Computed values

| Compound | Symmetry | Case | Theory | Remark | Computed energy gap [eV] | experimental value |
|---|---|---|---|---|---|---|
| Ca2AuBi intermetallic | Fm-3m, cubic | (110) surface, 10.6 Å thick | LAK | - | 0.2 | - |
| CdZn4Se4Te(010) surface | Imm2, orthorhombic | 4.1 Å thick | hybrid DFT (HSE06) | - | 2.4 | - |
| Rh3Cu intermetallic | I4/mmm, tetragonal | - | HSE03 | - | 0.0 | - |
| Mg2IrAl3 | P63/mmc | (10-10) surface, 9.1 Å film | r2SCAN+D3(BJ)-ATM | - | 0.0 | - |
| Ti3Fe2Pd intermetallic | - | slab model of the (110) surface, thickness ≈ 8 Å, indices referred to the ordered cell, Mn substituted for the outermost Fe | hybrid DFT (HSE06) | - | 0.0 | - |
| Zr2NiZn3 intermetallic | P63/mmc, hexagonal | (10-10) surface, 4.4 Å thick | DFT (r2SCAN) | - | 0.0 | - |
| VGa2Al8 intermetallic | P-1, triclinic | (001) surface, 13.9 Å thick | hybrid DFT (HSE06) | - | 0.0 | - |
| indium aluminum phosphide (In2AlP3) | Cmc21, orthorhombic | - | hybrid DFT (HSE06) | - | 2.1 | - |
| CaCo4In6 intermetallic | I-42m, tetragonal | (001) surface, 14.3 Å thick | hybrid DFT (HSE06) | - | 0.0 | - |
| Fe2CoPdNi2 intermetallic | - | slab model of the (100) surface, roughly 11 angstroms thick, using the ordered phase's crystallographic axes | hybrid DFT (HSE06) | - | 0.0 | - |
| Pt2SSe3 | P21/m, monoclinic | 2D form, layer count 1 | rMS-RPBEl | - | 1.6 | - |
| WPt5 intermetallic | Cmmm, orthorhombic | - | HSE12s | - | 0.0 | - |
| Ta3WMo2 intermetallic | P4/mmm, tetragonal | (101) surface, 12.1 Å thick | DFT (r2SCAN) | - | 0.0 | - |
| K3Na3Bi2 intermetallic | Cm, monoclinic | - | hybrid DFT (HSE06) | - | 0.4 | - |
| rubidium lithium chromium bromide (Rb2LiCrBr6) | P-3m1, trigonal | (10-10) surface, 18.9 Å thick | hybrid DFT (HSE06) | - | 3.1 | - |
| Mn2Ni3 intermetallic | C2/m, monoclinic | - | DFT (r2SCAN) | - | 0.0 | - |
| niobium tungsten molybdenum sulfide (NbW2Mo2S10) | Cm, monoclinic | 2D form, layer count 1 | DFT (r2SCAN) | - | 0.0 | - |
| barium copper chromium telluride (BaCuCrTe3) | P21/m, monoclinic | (010) surface, 6.3 Å thick | HISS | doubtful: the k-points may have missed a band edge, or a crossing of bands | 0.4 | - |
| MoIr2Al intermetallic | P4/mmm, tetragonal | (110) surface, 6.0 Å thick | hybrid DFT (HSE06) | - | 0.0 | - |
| InAlNSb(11-20) surface | P3m1, trigonal | 5.8 Å thick | DFT (PBEsol) | - | 0.0 | - |
| CdZn4S2Se3 | R3m | (11-20) surface, 6.0 Å film | DFT (PBEsol) | - | 2.0 | - |
| Ga2Se3S2 | Cm, monoclinic | - | hybrid DFT (HSE06) | - | 2.8 | - |
| Cs2CdGeTe4(100) surface | I-42m, tetragonal | 13.5 Å thick | r2SCAN+D3(BJ) | - | 1.3 | - |
| Ti3VC2N2(010) surface | C2/m, monoclinic | 4.5 Å thick | r2SCAN+D3(BJ) | - | 0.0 | - |
| indium hafnium oxide (In2HfO5) | - | slab model of the (001) surface, roughly 11 angstroms thick, using the ordered phase's crystallographic axes | DFT (r2SCAN) | - | 2.6 | - |
| VCo3Ga2 intermetallic | P4/mmm, tetragonal | (110) surface, 7.6 Å thick | hybrid DFT (HSE06) | - | 0.0 | - |
| hafnium zirconium niobium nitride (HfZr2NbN4) | R3m, rhombohedral | (11-20) surface, 6.4 Å thick | DFT (r2SCAN) | - | 0.0 | - |
| YScFe2CGe2(010) surface | Cm, monoclinic | 7.7 Å thick | hybrid DFT (HSE06) | - | 0.0 | - |
| Mg3PdCu intermetallic | Cmcm, orthorhombic | (100) surface, 4.5 Å thick | DFT (r2SCAN) | - | 0.0 | - |
| Ta4Ag7PdCu4 intermetallic | I4mm, tetragonal | - | N12 | - | 0.0 | - |
| Cu8Sb | - | (110) film, about 11 Å thick | LDA (VWN) | - | 0.0 | - |
| vanadium nitride (VN) | I41md, tetragonal | - | hybrid DFT (HSE06) | - | 0.4 | VN (NaCl type, Fm-3m): band gap = 0 eV (a metal, no gap) |